First-principles data

Crystal, Symmetry, Method, Mean atomic volume [Å³ per atom]
NiPdBi2, #164, r2SCAN meta-GGA, 20.9
half-Heusler TaCoSn, F-43m, r2SCAN meta-GGA, 17.3
Ra2LaTaO6, P-3m1, r2SCANh, 20.4
MnCrSe2Br, Pnma, r2SCAN meta-GGA, 22.4
HfPd, #62, r2SCAN meta-GGA, 18.5
K2ZnSiO4, Pc, r2SCAN meta-GGA, 14.6
Gd4AuBi3, Pm-3m, r2SCAN meta-GGA, 31.3
antiperovskite Cr3GaN, Pm-3m, DFT (PBEsol), 10.8